Calculated properties

At the HSE06 ΔSCF on r2SCAN+rVV10 geometries level, a Ru atom (bonded to 8 C, and to Si and Ge of the surface) of intact adsorbed RuCp2 on bare Si0.5Ge0.5(100), with buckled dimers (p(2×2)) (coverage 0.82 per nm²) (remark: not checked against measurements; one random arrangement of the alloy; partly dissociated, with a bond stretched by over 18%; less sure for a transition metal in a compound) shows a core-level Ru 3d5/2 binding-energy shift (relative to Ru bonded to 10 C in gaseous RuCp2) of -0.31 eV.